F6 Fe1 K1 Pd1 [P312, no. 149] was studied in HSE, where its calculated band gap equals 4.14 eV.
Hf6 In2 Mn1 [P-62m, no. 189] was studied in r²SCAN, where its net moment equals 0.00 μB/atom.
Within r²SCAN, MgTiCoRh [F-43m] is found to have a states at the Fermi level per eV per atom of its element (Ti 3d) of 0.50, a states at the Fermi level per eV per atom of its element (Co 3d) of 0.26 and a states at the Fermi level per eV per atom of its element (Rh 4d) of 0.19.
Within HSE, As2 Na1 Nb1 O7 [P1, no. 1] is found to have a calculated least direct gap of 4.50 eV and a calculated band gap with spin-orbit coupling of 4.39 eV.